First-principles data

1. CSi5 (C222): mBEEF (remark: doubtful: the gap is so narrow that the bands may be crossed or inverted) calculated band-gap energy 0.11 eV
2. BaVO3 (P21/m), on the lattice of SrVO3: PBEsol elastic Debye temperature θ_D 254.3 K